Task: estimate the TASK result for a sheet of PtS2Cl2 (C2/m) (1 layer).
Answer: ionization potential (IP) 7.12 eV

Task: estimate the LDA result for the (101̄0) surface plane of Ga₂AlAs₃ (#157) (film thickness 6.0 Å).
Answer: ionization potential (IP) 5.58 eV

Task: estimate the vdW-DF-cx result for the (112̄0) surface plane of AlBN₂ (#160) (film thickness 7.1 Å).
Answer: ionization potential (IP) 4.89 eV

Q: What does PBEsol give for the (100) surface plane of In₄AlP₂Sb₃ (#5) (film thickness 9.7 Å)?
A: The ionization potential (IP) is 4.36 eV.

Q: What does PBEsol give for the (112̄0) surface plane of In₂Ga₂N₃As (#156) (film thickness 7.1 Å)?
A: The ionization potential (IP) is 5.01 eV.

Task: estimate the HISS result for the (010) surface plane of ordered Cd₀.₅Zn₀.₅S (#8) (film thickness 5.9 Å).
Answer: ionization potential (IP) 6.90 eV

Q: What does LDA give for the (110) surface plane of chalcopyrite CuBSe₂ (film thickness 3.7 Å)?
A: The ionization potential (IP) is 5.86 eV.

Task: estimate the r2SCAN result for the (100) surface plane of MgZrTiO₅ (#12) (film thickness 10.0 Å).
Answer: ionization potential (IP) 7.47 eV

Task: estimate the HSE06 result for the (010) surface of wolframite-type GaTaO4 (P2/c) (16.7 Å film).
Answer: ionization potential (IP) 8.66 eV

Q: What does PBEsol+D3(BJ) give for a 2D sheet of Pb₂CdI₆ (#162) (2-layer)?
A: The ionization potential (IP) is 6.29 eV.

Q: What does r2SCAN give for a 2D sheet of Pd₃V₂S₈?
A: The ionization potential (IP) is 7.18 eV.

Q: What does SCAN give for the (100) surface plane of CsThS₂F (#11) (film thickness 7.9 Å)?
A: The ionization potential (IP) is 5.38 eV.

Task: estimate the LDA result for the (112̄0) surface plane of rubidium hexafluorohafnate(IV) (#164) (film thickness 6.1 Å).
Answer: ionization potential (IP) 8.05 eV

Task: estimate the HISS result for the (112̄0) surface plane of Pb₂CdSnTe₄ (#160) (film thickness 8.9 Å).
Answer: ionization potential (IP) 5.16 eV

Task: estimate the GAM result for the (110) surface plane of Fr₂Se (#225) (film thickness 6.0 Å).
Answer: ionization potential (IP) 2.77 eV

Task: estimate the PBEsol result for the (010) surface plane of Cu₂SiSe₃ (#9) (film thickness 17.4 Å).
Answer: ionization potential (IP) 5.08 eV

Task: estimate the PBEsol result for the (11-20) surface of K2Pb2AsSb (P3m1) (6.6 Å film).
Answer: ionization potential (IP) 3.40 eV

Task: estimate the HSE06 result for the (110) surface of BaGeAs2 (I-42d) (15.8 Å film).
Answer: ionization potential (IP) 3.95 eV

Q: What does HISS give for the (100) surface plane of AgCuF₃ (#62) (film thickness 11.1 Å) (remark: doubtful)?
A: The ionization potential (IP) is 8.18 eV.

Q: What does r2SCAN give for a (001) film of BiF2Cl (about 14 Å thick (on the ordered crystal's own axes))?
A: The ionization potential (IP) is 8.26 eV.

Q: What does LDA give for a 2D sheet of arsenic(III) selenide (#164) (1 layer thick)?
A: The ionization potential (IP) is 5.46 eV.

Q: What does r2SCAN give for the (010) surface plane of VTaO₄ (#14) (film thickness 4.7 Å)?
A: The ionization potential (IP) is 5.68 eV.

Q: What does HSE06 give for a sheet of NbSe2I2?
A: The ionization potential (IP) is 5.87 eV.

Q: What does HSE06 give for the (110) surface plane of Cu₂SiS₃ (#36) (film thickness 5.4 Å)?
A: The ionization potential (IP) is 6.15 eV.